DFT results

## Cu(111) with Si in a quarter of its top layer
RPBE results
remark: the added element's arrangement is assumed
workfunction: 4.60 eV

## amorphous SiO₂ with 4.1×10¹⁴ OH/cm², reaction O-H* + ZrCl4 → O-ZrCl3* + HCl at a full inhibitor layer of (dimethylamino)trimethylsilane (bound by SiMe3(NMe2) + H* → SiC3H9* + C2H7N; 2.8 per nm²), less one molecule per cell,, 1.45 nm² of surface per supercell
ωB97M-V//r2SCAN+rVV10 results
remark: not checked against measurements; one patch of a glass that a learned potential made; the slab has a lower form
apparent barrier (transition state vs. separated reactants): -0.24 eV
ΔE‡ (from the adsorbed state): 0.82 eV
change in transition-state energy on inhibition, inhibited minus uninhibited, most favourable site on each surface: 0.45 eV
reaction energy with the products still adsorbed, referenced to the separated reactants: -0.63 eV
reaction energy including product desorption, relative to the separated reactants: -0.17 eV

## wurtzite GaN (P6₃mc, No. 186), substitutional Ru impurity at the Ga site, spin-polarized, total moment 1 μB at charge state 0 and 2 μB at charge state -1, not the lowest-energy structure but a metastable one at charge state -1
DD-r2SCAN results
remark: a lower electronic state was found; the carrier changes its orbital on the way; such barriers missed their lab check, and real ones can be far lower
classical electron capture barrier at charge 0 from the configuration coordinate diagram: 0.01 eV
non-radiative electron-capture barrier by Marcus theory, starting from charge state 0: 0.01 eV
Marcus barrier for hole capture in charge state -1: 2.49 eV

## isolated neutral Ti–Ti atom pair, lowest-energy state found, with respect to the isolated atoms
scalar-relativistic r2SCAN results
remark: not checked against measurements
interatomic potential at 0.5 Å: 941.4 eV
interatomic potential at 0.6 Å: 535.6 eV
interatomic potential at 0.7 Å: 291.6 eV

## clean Si(001)-(2×1) with the top three layers replaced by Ge, reaction PH3(g) → PH2* + H* (dissociative adsorption) at the two atoms of one dimer (bare Ge and bare Ge), slab model with a 2.36 nm² lateral cell
transition-state theory on r2SCAN+rVV10 results
remark: this method missed its lab check on barriers
log10 of the rate constant in s⁻¹ from the adsorbed state at 800 °C: 8.3
log10 of the rate constant in s⁻¹ from the adsorbed state at 1000 °C: 8.9

## gas-phase dissociation AlH2(CF3)⁺ (rearranged) → AlH2⁺ + CF3
ωB97M-V//ωB97X-D3(BJ) results
remark: not checked against measurements
dissociation energy at 0 K: 0.77 eV

## wurtzite InN (P63mc), Si on In's site, with chemical potentials relative to the elements of -2.71 eV for Si and 0 eV for In
r2SCAN with HSE06 band edges results
remark: an unsure finite-size correction; not checked against measurements
formation energy E_f of the defect with charge +1 for a Fermi level at the top of the valence band: -1.03 eV
E_form (EF at midgap): -0.69 eV

## Cu2O(100) with 5.6 bridging OH per nm² (a model of copper's native oxide), HfCl4 adsorbed on a full inhibitor layer of butylphosphonic acid (bound by BuPO3H2 + OH* → PC4H10O3* + H2O; 5.6 per nm²), less one molecule per cell,, 1.43 nm² cell
transition-state theory on optB88-vdW//r2SCAN+rVV10 results
remark: not checked against measurements; the adsorbed precursor has a lower state, perhaps behind a barrier; the reference layer relaxed to a lower form; with estimated vibrations
activation energy of non-dissociative desorption at 250 °C (Arrhenius): 0.58 eV
log10 of the rate constant for non-dissociative desorption in s⁻¹ at 150 °C: 9.6
log10 of the rate constant for non-dissociative desorption in s⁻¹ at 250 °C: 10.9
log10 of the rate constant for non-dissociative desorption in s⁻¹ at 350 °C: 11.8

## bare cubic TaN(100), distorted
rev-vdW-DF2 results
remark: a soft, vacancy-free slab, unlike the real crystal
workfunction: 3.69 eV

## Zr on Mo's site in free-standing monolayer 2H-MoSe2
r2SCAN+rVV10 results
remark: a lower bound, as the guest's own compounds aren't counted; not checked against measurements
Mo-rich formation energy for charge state q = 0, with zirconium supplied from its hcp metal: -0.76 eV
Se-rich formation energy for charge state q = 0, with zirconium supplied from its hcp metal: -2.80 eV

## c-BN, pair made of H at an interstitial site and a N vacancy defect, ground-state configuration in each charge state
HSE06 results
remark: not checked against measurements
change in defect formation energy at -1.5% volumetric strain under hydrostatic deformation, charge state 0: 49 meV
change in defect formation energy at +1.5% volumetric strain under hydrostatic deformation, charge state 0: -57 meV
ΔEf at +2% biaxial strain in the (001) plane, lowest-energy defect orientation, q = 0: -181 meV
formation enthalpy change of the defect in charge state 0 with uniaxial loading along [110] to -1% strain, preferred orientation: -90 meV
formation enthalpy change of the defect in charge state 0 with uniaxial loading along [110] to +1% strain, preferred orientation: -140 meV

## TiN(100) (clean surface), surface Ti atom (bonded to 5 N, and to O of the adsorbate; 0.2 Å above the adsorbate-free surface's top heavy atom) beside intact adsorbed OH, θ = 0.86 nm⁻²
PBEsol ΔSCF on r2SCAN+rVV10 geometries results
remark: its lab check passed, but had no case like this
Ti 2p3/2 CLS relative to the substrate component: 0.73 eV

## wurtzite GaN alloyed with Mg and Ti at 8.33% and 8.33% of the cation sites, respectively, cell and ions relaxed to zero stress, one Ga₄₀Mg₄Ti₄N₄₈ SQS cell, single ferroelectric domain
GGA-PBEsol results
remark: not checked against measurements
piezoelectric stress coefficient e33: 0.97 C m⁻²
piezoelectric stress coefficient e31: -0.43 C m⁻²
piezoelectric stress coefficient e15: -0.26 C m⁻²
effective e31 of a clamped film: -0.73 C m⁻²

## MgO (Fm-3m), Sb on Mg's site, charge +1
r²SCAN results
Sb off-site displacement Δr: 0.00 Å

## InGaZnO₄ (amorphous, low density, 5.53 g/cm³), Ga atom (bonded to 4 O; 2.89 Å from the defect) at interstitial H (charge -1; as H on metal; nearest metals Ga at 1.7 Å, Ga at 2.0 Å, Zn at 2.9 Å, Ga at 2.9 Å and Ga at 3.4 Å)
r²SCAN results
remark: not checked against measurements; a learned potential made the glass; usually not the lowest form at this charge; includes a lasting rearrangement of the glass; without the cell's charged background, about 0.2 eV higher per unit of positive charge; with the core hole its sign may differ
initial-state ΔBE(Ga 1s) vs. the Ga mean in the defect-free film: -0.35 eV
defect-induced initial-state shift in the Ga 1s binding energy of the same atom: -0.36 eV

## Al₇BN₈ (Cm, No. 8), substitutional Ga impurity at the Al site, ordered alloy, Wyckoff position 4b, coordinated by 4 N at an average distance of 1.90 Å
HSE06 results
remark: the host's gap may be too narrow
charge-state transition level (+2/0) referenced to the VBM: 0.70 eV
charge-state transition level (+2/0) under the CBM: 4.36 eV

## NiAl(110) (clean surface), surface Al atom (bonded to 6 Ni and 2 Al, and to O of the adsorbate; 0.2 Å above the adsorbate-free surface's top heavy atom) beside intact adsorbed EtOH, θ = 1.08 nm⁻²
PBEsol ΔSCF on r2SCAN+rVV10 geometries results
remark: its lab check passed, but had no case like this; its calibration, in a metal, may not carry over
Fermi-referenced Al 2p3/2 XPS binding energy calibrated to a single measured peak: 72.88 eV

## 4H-SiC (P6₃mc, No. 186), pair made of H at an interstitial site and a substitutional Ge impurity at the Si site, 4H polytype, charge +1, on the Si site with 4 C at 1.89 to 1.90 Å, atom: C with 1 H at 1.11 Å, 3 Si at 1.93 to 2.03 Å and 1 Ge at 2.04 Å, 1.1 Å from the defect
PBEsol ΔSCF on r2SCAN geometries results
remark: such values missed their lab check; it made C-H's shift too negative
C 1s core-level shift relative to the same site in the perfect crystal: 1.38 eV
C 1s core-level binding energy shift relative to the average over C sites in the perfect crystal: 1.41 eV

## tetragonal PbZr₀.₅Ti₀.₅O₃(001) thin film (space group P4mm) with silver (001) top and bottom electrodes shorted together, 17 cation planes thick, ending in PbO, ordered alloy, fcc Ag strained to fit the film, single domain, planes counted from the interface that the polarization points away from
r2SCAN+rVV10 results
remark: not checked against measurements; an interface reacted
average Bader charge of the cations in cation plane 13: 1.40 e
average Bader charge of the cations in cation plane 14: 2.46 e
average Bader charge of the cations in cation plane 15: 1.40 e
average Bader charge of the cations in cation plane 16: 2.45 e
average Bader charge of the cations in cation plane 17: 0.96 e

## antipolar Pbca ZrO₂ co-doped with 3.12% Gd and 3.12% Sc on the cation sublattice and charge-compensated by 1.56% vacancies on the O sublattice, fully relaxed Zr₃₀GdScO₆₃ supercell, one special quasi-random structure
HSE06 on r2SCAN+rVV10 geometries results
remark: not checked against measurements; 4f levels left out
shift of the highest occupied level from its position in the polar Pca2_1 phase, using anion alignment: -0.08 eV
conduction-band offset relative to the polar Pca21 phase (anion-aligned): -0.12 eV

## cleavage of H from the cyclic adsorbate cyclo[C(CH(CH₃)₂)CH₂CH₂CH(CH₃)CHCH]*, leaving cyclo[C(CH(CH₃)₂)CH₂CH₂C(CH₃)CHCH]* and H*, on Ru(0001)
harmonic transition-state theory on RPBE//rev-vdW-DF2 results
log10 k_fwd (s⁻¹) at 200 °C: 8.2
log10 k_fwd (s⁻¹) at 300 °C: 9.2
log10 k_fwd (s⁻¹) at 400 °C: 9.9
log10 of the reverse rate constant in s⁻¹ at 300 °C, per site at unit coverages: 7.8

## fluorosilicate glass (SiOF) with 7% F (modelled as Si36F8O68), reaction Si-F + H2O → Si-OH + HF of one molecule with one Si-F bond, at one 1.58 Å bond picked for a low product, with the attacked Si bonded to 1 F and 3 O, and the leaving F to 1 Si
rev-vdW-DF2 on r2SCAN+rVV10 geometries results
remark: the same calculation in r2SCAN+rVV10 missed its lab check on reaction energies; the glass is a bond-switching model
E(reacted glass) + E(gas-phase by-product) − E(pristine glass) − E(gas-phase reactant): 0.21 eV

## gas-phase addition of SiH₄ to MoOCl₃ to form Mo(SiH₃)(OH)Cl₃
ωB97M-V//ωB97X-D3(BJ) results
remark: not checked against measurements
ΔrH(298 K): 48.5 kJ mol⁻¹
reaction Gibbs energy ΔrG at 100 °C and 1 bar: 102.0 kJ mol⁻¹
reaction Gibbs energy ΔrG at 200 °C and 1 bar: 116.0 kJ mol⁻¹
reaction Gibbs energy ΔrG at 300 °C and 1 bar: 129.5 kJ mol⁻¹
reaction Gibbs energy ΔrG at 400 °C and 1 bar: 142.7 kJ mol⁻¹

## GaHf₂Sb₃ (P4̄m2, No. 115), structure optimized with r2SCAN
r2SCAN + spin-orbit coupling results
⟨vF⟩: 6.57 ×10⁵ m/s

## first transition state in the aqueous cleavage of the Si-O bond of Si(NH2)(OH)2-OSiH3 (a cluster model of silicon oxynitride) by water (helped by H3PO4), 3 further explicit waters, etchant at 1 mol/L, associative path; at this point: Si-O forms
ωB97M-V/SMD//B3LYP-D4 results
bond order (Wiberg) of the Si–O linkage to the departing fragment: 0.73
q_IAO(central Si): 1.88 e
IAO atomic charge on the departing O atom: -1.01 e
WBI of the forming Si–O bond: 0.21

## wurtzite Al0.67Sc0.33N with Mg on 12.5% of the cation sites and compensating vacancies on 4.17% of the N sites, stress-free, one quasi-random Al26Sc16Mg6N46 cell
LDA results
remark: the same calculation in r2SCAN+rVV10 missed its lab check
in-plane optical dielectric constant (perpendicular to c): 5.51
optical dielectric constant along the c-axis: 6.05

## disordered RuO₂ layer on Ru(0001), with 3.8 OH per nm² (a model of ruthenium's native oxide), full inhibitor layer of aniline (bound by aniline + OH* → C6H6N* + H2O), 1.57 nm² surface unit cell, packing density 3.8 molecules/nm²
r2SCAN+rVV10 results
remark: one patch of a glass that a learned potential made; sensitive to the site
work function: 4.06 eV

## clean molybdenum (110) surface, reaction [CHO2]* + MoCl5 → Cl* + [CHO2]MoCl4* at a full inhibitor layer of HCOOH (bound by HCOOH → CHO2* + ½ H2; 7.2 per nm²), 1.54 nm² of surface per supercell
optB88-vdW//r2SCAN+rVV10 results
remark: not checked against measurements; from a constrained structure, not a true saddle; the constraint may raise the top
apparent barrier (transition state vs. separated reactants): -0.55 eV

## F-doped amorphous In-Ga-O (one F_O, In:Ga = 1:5), in place of an O atom that had three Ga nearest neighbors at 1.84, 1.90 and 1.98 Å
r²SCAN results
remark: a learned potential made the glass; not checked against measurements; one site in one model; in a larger cell the conduction band may take its electrons
charge-state transition level (+1/-1) under the CBM: -0.80 eV

## gas-phase dissociative ionization e⁻ + IrCp(py) → IrCp + pyridine⁺ + 2 e⁻, py: pyridine
r2SCAN-D4//ωB97X-D3(BJ) results
remark: not checked against measurements
thermodynamic threshold (T = 0 K): 12.35 eV

## Ni₄LuB (P6/mmm, No. 191), structure optimized with r2SCAN
HSE06 results
G/A (ballistic) across (0001): 0.625 ×10¹⁵ S/m²
G/A (ballistic) across (101̄0): 0.322 ×10¹⁵ S/m²
G/A (ballistic) across (112̄0): 0.328 ×10¹⁵ S/m²
G/A (ballistic) across (101̄1): 0.466 ×10¹⁵ S/m²

## octafluorocyclobutane adsorbed on fluorinated monoclinic HfO2(-111), with 18.3 F per nm², undissociated, 0.76 molecules/nm²
r2SCAN+rVV10 results
remark: not checked against measurements; the surface is metastable, as it has a lower form
adsorption energy (negative if bound): -0.50 eV